compound	symmetry	case	functional	remark	result
germanium	-	phosphorus substitutional (PGe), lowest-energy configuration for each charge state	DD-r2SCAN	-	isotropic principal value of the elastic dipole (positive if it expands the crystal) (charge +1, Fermi level at the valence band top) -1.4 eV
elemental silicon	-	interstitial hafnium atom (Hf$_\text{i}$), lowest-energy configuration for each charge state	DD-r2SCAN	the spin is unsure	isotropic principal value of the elastic dipole (positive if it expands the crystal) (charge +1, Fermi level at the valence band top) 8.6 eV
CaF2-type cobalt disilicide	-	phosphorus substituting for silicon (PSi)	r2SCAN	not checked against measurements	isotropic principal value of the elastic dipole (positive if it expands the crystal) -1.3 eV
metallic silver	-	nickel substitutional (NiAg)	RPBE	the same calculation in PBEsol missed its lab check	isotropic principal value of the elastic dipole (positive if it expands the crystal) -3.8 eV
wolfram	-	gallium substitutional (GaW)	RPBE	the same calculation in PBEsol missed its lab check	isotropic principal value of the elastic dipole (positive if it expands the crystal) -1.7 eV
titanium(III) nitride	-	silver substituting for titanium (AgTi)	r2SCAN	not checked against measurements	isotropic principal value of the elastic dipole (positive if it expands the crystal) 11.3 eV
B2 NiAl	Pm-3m	Pt on Ni's site	PBEsol	not checked against measurements	isotropic principal value of the elastic dipole (positive if it expands the crystal) 6.2 eV
B2 ruthenium monoaluminide	-	magnesium substituting for ruthenium (MgRu)	PBEsol	not checked against measurements	isotropic principal value of the elastic dipole (positive if it expands the crystal) 7.9 eV
MgO	Fm-3m	N on O's site, in its lowest form at each charge	DD-r2SCAN	not checked against measurements	isotropic principal value of the elastic dipole (positive if it expands the crystal) (charge -1, Fermi level at the valence band top) 5.6 eV
BN	F-43m	Sc on B's site, in its lowest form at each charge	HSE06	not checked against measurements	isotropic principal value of the elastic dipole (positive if it expands the crystal) (charge 0) 33.9 eV
molybdenum	-	germanium substitutional (GeMo)	RPBE	the same calculation in PBEsol missed its lab check	isotropic principal value of the elastic dipole (positive if it expands the crystal) -2.0 eV
cubic diamond (carbon)	-	nitrogen substitutional (NC), lowest-energy configuration for each charge state	DD-r2SCAN	-	isotropic principal value of the elastic dipole (positive if it expands the crystal) (charge +1, Fermi level at the valence band top) -0.9 eV
elemental tantalum	Im$\bar{3}$m, no. 229	molybdenum substitutional (MoTa)	RPBE	the same calculation in PBEsol missed its lab check	isotropic principal value of the elastic dipole (positive if it expands the crystal) -3.4 eV
gallium monoarsenide	-	vacancy on the arsenic sublattice (VAs), lowest-energy configuration for each charge state	r2SCAN	-	isotropic principal value of the elastic dipole (positive if it expands the crystal) (charge +3, Fermi level at the valence band top) 11.5 eV
zinc-blende SiGe	F-43m	Se on Si's site, an ordered alloy, in its lowest form at each charge	r2SCAN	not checked against measurements	isotropic principal value of the elastic dipole (positive if it expands the crystal) (charge +1, Fermi level at the valence band top) 5.2 eV
fcc Ir	Fm-3m	In on Ir's site	PBEsol	this method missed its lab check	isotropic principal value of the elastic dipole (positive if it expands the crystal) 10.9 eV
indium monophosphide	-	interstitial sodium atom (Na$_\text{i}$), in the most stable geometry along its diffusion pathway	r2SCAN	this method missed its lab check	isotropic principal value of the elastic dipole (positive if it expands the crystal) (charge +1, Fermi level at the valence band top) 7.2 eV
NiSi2	Fm-3m	Sn on Ni's site	PBEsol	not checked against measurements	isotropic principal value of the elastic dipole (positive if it expands the crystal) 26.2 eV
copper	-	vacancy (VCu)	PBEsol	this method missed its lab check	isotropic principal value of the elastic dipole (positive if it expands the crystal) -4.1 eV
aluminium	-	magnesium substitutional (MgAl)	PBEsol	this method missed its lab check	isotropic principal value of the elastic dipole (positive if it expands the crystal) 2.5 eV
gallium monophosphide	-	zinc substituting for gallium (ZnGa), lowest-energy configuration for each charge state	HSE06	not checked against measurements	isotropic principal value of the elastic dipole (positive if it expands the crystal) (charge -1, Fermi level at the valence band top) -0.3 eV
fluorite calcium difluoride	-	yttrium substituting for calcium (YCa), lowest-energy configuration for each charge state	DD-r2SCAN	not checked against measurements	isotropic principal value of the elastic dipole (positive if it expands the crystal) (charge +1, Fermi level at the valence band top) 0.0 eV